PET-OMat-S (machine-learned potential) run on YPd2Sn in Fm-3m, (110) surface, 9.5 Å film finished: surface energy = 0.87 J/m^2
LDA run on Pt2CuIn4(10-11) surface in R-3m, #166, 11.0 Å thin film (remark: doubtful: it includes the strain energy of another functional's geometry) finished: surface energy = 0.90 J/m^2
GGA-PBEsol run on Pd2AuAg2In2 in C2/m, #12, neutral palladium-on-gold antisite, simulation box of 28 atoms finished: mean density of states in a window of roughly ±0.4 eV centred on EF = 0.340 states/eV per atom
LDA run on LaCoC in P21/c, (010) surface, 9.3 Å film (remark: doubtful: it includes the strain energy of another functional's geometry) finished: surface energy = 1.55 J/m^2
HSE run on BeZnSe2 in Pmc21, #26 finished: theoretical min. direct gap = 3.415 eV
r²SCAN run on Rh2Ag3AuZn6 in I4mm finished: volume per atom = 14.8 Å³ per atom
r2SCAN+rVV10 run on Ti2RuB2(100) surface in P4/mbm, #127, 8.7 Å thin film finished: mean density of states in a window of roughly ±0.2 eV centred on EF = 0.693 states/eV per atom
r2SCAN+D3(BJ)-ATM run on Hf2Zr5TaN8 in P1, #1, oxygen dopant on a nitrogen site (site 8 of 8), 1 of 16 replaced finished: substitution energy = -1.73 eV